First-principles data

Crystal	Space group	Method	Remark	Result
Ca<sub>2</sub>Ni<sub>4</sub>IrSb<sub>3</sub>	P-4m2, No. 115	DFT-r2SCAN	metallic, and in good metals electrons carry most of the heat	B/G 4.19; longitudinal wave velocity 4.15 km/s; shear-wave speed c<sub>s</sub> 1.77 km/s; average elastic wave velocity v<sub>m</sub> 2.00 km/s; Debye characteristic temperature 225 K; minimum phonon thermal conductivity 0.61 W/m-K
La3CoGa2	C2/c	DFT-r2SCAN	metallic, and in good metals electrons carry most of the heat	B/G 2.64; longitudinal wave velocity 3.56 km/s; shear-wave speed c<sub>s</sub> 1.79 km/s; average elastic wave velocity v<sub>m</sub> 2.00 km/s; Debye characteristic temperature 202 K; minimum phonon thermal conductivity 0.45 W/m-K
Ca<sub>2</sub>Pt<sub>4</sub>Ga<sub>3</sub>Sn	P-4m2, No. 115	DFT-r2SCAN	-	B/G 3.38
Ni<sub>2</sub>CuAgN	P4/mmm, No. 123	DFT-r2SCAN	metallic, and in good metals electrons carry most of the heat	B/G 2.68; longitudinal wave velocity 5.65 km/s; shear-wave speed c<sub>s</sub> 2.82 km/s; average elastic wave velocity v<sub>m</sub> 3.17 km/s; Debye characteristic temperature 422 K; minimum phonon thermal conductivity 1.3 W/m-K
La<sub>3</sub>NiAl<sub>2</sub>O<sub>9</sub>	P321, No. 150	r2SCAN+U	-	B/G 2.23
Ba<sub>2</sub>Ag<sub>4</sub>InGa<sub>3</sub>	P-4m2, No. 115	DFT-r2SCAN	-	B/G 4.84
Hf2FeIr	P4/mmm	DFT-r2SCAN	-	B/G 2.58
V<sub>7</sub>Co	I4/mmm, No. 139	DFT-r2SCAN	-	B/G 3.19
YSc<sub>2</sub>Au<sub>4</sub>Zn	R-3m, No. 166	DFT-r2SCAN	-	B/G 5.59; shear-wave speed c<sub>s</sub> 1.24 km/s; average elastic wave velocity v<sub>m</sub> 1.40 km/s; Debye characteristic temperature 155 K
La<sub>2</sub>Zn<sub>4</sub>Ga<sub>3</sub>Ge	P-4m2, No. 115	DFT-r2SCAN	-	B/G 2.31
Ti2PdSn	I4/mmm	DFT-r2SCAN	-	B/G 3.36
La<sub>2</sub>CuZnO<sub>6</sub>	R-3, No. 148	DFT-r2SCAN	-	B/G 2.76
Sr<sub>2</sub>MgPd<sub>4</sub>Sb<sub>3</sub>	P-4m2, No. 115	DFT-r2SCAN	-	B/G 3.90
Sr2YPd4Sn3	P-4m2	DFT-r2SCAN	-	B/G 4.68
SrPtSbO6	P312	DFT-r2SCAN	-	B/G 2.82
Fe6Al5Ge	P2/m	DFT-r2SCAN	metallic, and in good metals electrons carry most of the heat	B/G 1.61; longitudinal wave velocity 6.51 km/s; shear-wave speed c<sub>s</sub> 3.79 km/s; average elastic wave velocity v<sub>m</sub> 4.20 km/s; Debye characteristic temperature 539 K; minimum phonon thermal conductivity 1.5 W/m-K